1. reaction step from MoBr4* and BH2* to MoBr3* and BH2Br* on the Mo(110) facet: harmonic transition-state theory on rev-vdW-DF2 (remark: this method missed its lab check on barriers; only an estimate, as no saddle converged; a reactant or product has no intact minimum; further bonds break past the saddle) log10 of the forward rate constant in s⁻¹ (200 °C, per site at unit coverages) 4.1, log10 of the forward rate constant in s⁻¹ (300 °C, per site at unit coverages) 5.4, log10 of the forward rate constant in s⁻¹ (400 °C, per site at unit coverages) 6.3
2. the reaction cyclo[C(C(CH3)2)CHCHC(CH3)CHCH]* + O* → cyclo[C(C(CH2)(CH3))CHCHC(CH3)CHCH]* + OH* on Ru(10-11): harmonic transition-state theory on rev-vdW-DF2 (remark: this method missed its lab check on barriers) log10 of the forward rate constant in s⁻¹ (200 °C, per site at unit coverages) 1.5, log10 of the forward rate constant in s⁻¹ (300 °C, per site at unit coverages) 3.4, log10 of the forward rate constant in s⁻¹ (400 °C, per site at unit coverages) 4.7, log10 of the backward rate constant in s⁻¹ (300 °C, per site at unit coverages) 2.8
3. surface step SiH4* + Cl* ⟶ SiH3* + HCl* on tetragonal MoSi2(112) terminated by Si: harmonic transition-state theory on optB88-vdW//rev-vdW-DF2 (remark: the same calculation in rev-vdW-DF2 missed its lab check on barriers) log10 of the forward rate constant in s⁻¹ (200 °C, per site at unit coverages) -4.3, log10 of the forward rate constant in s⁻¹ (300 °C, per site at unit coverages) -1.6, log10 of the forward rate constant in s⁻¹ (400 °C, per site at unit coverages) 0.4, log10 of the backward rate constant in s⁻¹ (300 °C, per site at unit coverages) 4.8
4. reaction Mo(N(CH3)2)2(NH2)* → Mo(N(CH3)2)2(NH)* + H* on Mo/N-terminated β-Mo2N(001): harmonic transition-state theory on RPBE//rev-vdW-DF2 log10 of the forward rate constant in s⁻¹ (200 °C) -3.2, log10 of the forward rate constant in s⁻¹ (300 °C) -0.5, log10 of the forward rate constant in s⁻¹ (400 °C) 1.4, log10 of the backward rate constant in s⁻¹ (300 °C, per site at unit coverages) 3.0
5. reaction Rh(acac)3* → Rh(CH3C(O)CHC(CH2)O)(acac)2* + H* on Rh(111) precovered with 0.6 acac per nm², 1.57 nm² cell, acac: acetylacetonate: harmonic transition-state theory on r²SCAN+rVV10//rev-vdW-DF2 (remark: the same calculation in rev-vdW-DF2 missed its lab check on clean surfaces' barriers; the slab's lower magnetic state isn't used; may be too fast, as any rise to the separated fragments isn't counted) log10 of the forward rate constant in s⁻¹ (200 °C) 10.8, log10 of the forward rate constant in s⁻¹ (300 °C) 11.2, log10 of the forward rate constant in s⁻¹ (400 °C) 11.4
6. reaction W(CH3C(CH2)(CH3)N)* → W* + CH3C(CH2)(CH3)N* on Si-terminated tetragonal WSi2(112): harmonic transition-state theory on r²SCAN+rVV10//rev-vdW-DF2 (remark: the same calculation in rev-vdW-DF2 missed its lab check on barriers; the saddle has no imaginary mode on a rigid slab; the barrier may be too low, as DFT didn't follow the whole path; a much lower path may exist; an earlier saddle may be higher) log10 of the forward rate constant in s⁻¹ (200 °C) -4.6, log10 of the forward rate constant in s⁻¹ (300 °C) -1.7, log10 of the forward rate constant in s⁻¹ (400 °C) 0.4, log10 of the backward rate constant in s⁻¹ (300 °C, per site at unit coverages) 3.1
7. reaction H2* → 2 H* on Al-terminated θ-CuAl2(001) precovered with 15.7 Al per nm², simulation cell of 1.46 nm² in the surface plane: harmonic transition-state theory on RPBE//rev-vdW-DF2 (remark: a stray imaginary mode, so a lower structure may lie near; the surface itself rearranges) log10 of the forward rate constant in s⁻¹ (200 °C) 2.0, log10 of the forward rate constant in s⁻¹ (300 °C) 3.2, log10 of the forward rate constant in s⁻¹ (400 °C) 4.1
8. the reaction cyclo[C(O)CH2CH2CHCHCH2CH2CH]* → cyclo[C(O)CH2CHCHCHCH2CH2CH]* + H* on Cu(111): harmonic transition-state theory on rev-vdW-DF2 (remark: this method missed its lab check on barriers) log10 of the forward rate constant in s⁻¹ (200 °C) 3.3, log10 of the forward rate constant in s⁻¹ (300 °C) 4.9, log10 of the forward rate constant in s⁻¹ (400 °C) 6.0, log10 of the backward rate constant in s⁻¹ (300 °C, per site at unit coverages) 7.4